{"compound": "Ni", "space_group": "Fm-3m, No. 225", "system": "in shear on (001) along [110], other stresses relaxed", "method": "DFT (PBEsol)", "remark": "past the first instability in PBEsol", "minimum eigenvalue of the acoustic tensor at 17.5% shear strain [GPa]": -16.8, "minimum eigenvalue of the acoustic tensor at 21% shear strain [GPa]": -29.9}